{"formula": "Au₂SnTe₃", "sg": "Imm2", "case": "(100) surface, slab thickness = 6.8 Å", "xc": "GGA-PBE", "remark": "doubtful: it includes the strain energy of another functional's geometry", "surface energy per unit area [J/m²]": 0.22}
{"formula": "YScInN₃", "sg": "P3m1", "case": "(112̄0) surface, slab thickness = 6.7 Å", "xc": "PET-OMAD-S+D3(BJ) (machine-learned potential)", "surface energy per unit area [J/m²]": 2.58}
{"formula": "Ge₂Sb₂Te₅", "sg": "Cm", "case": "(010) surface, slab thickness = 6.0 Å", "xc": "LAK", "remark": "doubtful: it includes the strain energy of another functional's geometry", "surface energy per unit area [J/m²]": 0.07}
{"formula": "Ta₃CN₂", "sg": "Amm2", "case": "(010) surface, slab thickness = 18.5 Å", "xc": "LDA", "remark": "doubtful: it includes the strain energy of another functional's geometry", "surface energy per unit area [J/m²]": 3.68}
{"formula": "Ti₂CN", "sg": "R3̄m", "case": "(112̄0) surface, slab thickness = 9.1 Å", "xc": "GGA-PBE", "surface energy per unit area [J/m²]": 3.15}
{"formula": "MgGeN2", "sg": "P3m1", "case": "(11-20) surface, 8.0 Å film", "xc": "SCAN", "remark": "doubtful: it includes the strain energy of another functional's geometry", "surface energy per unit area [J/m²]": 1.32}
{"formula": "Al₅GaN₆", "sg": "P31m", "case": "(101̄0) surface, slab thickness = 9.4 Å", "xc": "r²SCAN", "surface energy per unit area [J/m²]": 2.50}
{"formula": "ZrTiO4", "sg": "Pmn21", "case": "(100) surface, 7.8 Å film", "xc": "PBE+U", "remark": "doubtful: it includes the strain energy of another functional's geometry", "surface energy per unit area [J/m²]": 0.50}